Computed values

tetragonal Hg₂SnSe₂Te in I4/mmm | HSE06 | computed E_gap 0.00 eV
orthorhombic KRbFBr in Pmmm | LDA | cell volume per atom 24.7 Å^3/atom
hexagonal Co₂Si in P6₃/mmc | LDA | electronic density of states near the Fermi level (within about 0.2 eV) 0.877 states/eV per atom
orthorhombic ScTaO₂ in Pnnm, -0.5% biaxial strain in the (100) plane | MACE-MPA-0 (machine-learned potential) (remark: doubtful: it relaxed to a cell whose proportions differ from the given one's by over 8%) | strain energy Es 0.648 meV per atom | average of the two in-plane principal stresses (tension taken as positive) -1.803 GPa
beta-TeO₃ | HSE06@PBE | computed Eg^dir 2.409 eV
tetragonal MoCo in P4/mmm | LDA | ⟨vF⟩ 5.465 10⁵ m/s
Li2NbBiO6 in R3, +4.5% biaxial strain in the (0001) plane | HSE06 | computed Eg^dir 2.634 eV
WMoSe4, sheet, +3% biaxial strain in its plane | GFN1-xTB (tight binding) | strain energy Es 18.39 meV per atom | mean normal membrane stress (tension positive) 2.919 N/m
cubic BaSnO3 in Pm-3m, +1.5% biaxial strain in the (111) plane | GW (G0W0 from PBE) | computed E_gap 1.57 eV; vs measured: unstrained BaSnO3 (cubic perovskite, Pm-3m): band gap = 3.0 eV (indirect, approximate)
trigonal LaYO₃ in P3m1, -3.6% biaxial strain in the (0001) plane | GW (G0W0 from PBE) | computed E_gap 5.84 eV
tetragonal NaSn₂ in I4/mmm, on the lattice of NaIn2 | WC | computed E_gap 0.00 eV
Al4PAs2Sb in Pm, +1.6% uniaxial strain along [001] | HSE06 | computed E_gap 1.34 eV
tetragonal W₂MnFe in P4/mmm, on the lattice of V2MnFe | WC | net magnetization 0.44 μ_B/atom
MgGeP2 in I-42d, on the lattice of MgSiP2 | PBE | min. optical phonon freq. at Γ (imag. as negative) 95.47 cm^-1
LiCdPtSn in F-43m | PBEsol (remark: without LO-TO splitting) | ω_max(Γ) 301 cm^-1
monoclinic HfSnSi₂O₈ in P2 | r2SCAN | electron effective mass m* 0.49 m_e